Simulation summary

We ran r2SCAN with the RPA's correction on a neutral vacancy on the Pt sublattice (V(Pt)) in AlPt3 in Pm-3m and found that its RPA-corrected platinum vacancy formation energy is 1.85 eV. We ran r2SCAN with the RPA's correction on a neutral vacancy on the Pt sublattice (V(Pt)) in L12 Pt3Sc and found that its RPA-corrected platinum vacancy formation energy is 2.34 eV. When a neutral Pt vacancy in PtS in P42/mmc is calculated with r2SCAN with the RPA's correction, the RPA-corrected platinum vacancy formation energy is 2.87 eV. When a neutral Pt vacancy in Li2BaPt3 in P6/mmm is calculated with r2SCAN with the RPA's correction, the RPA-corrected platinum vacancy formation energy is 2.06 eV.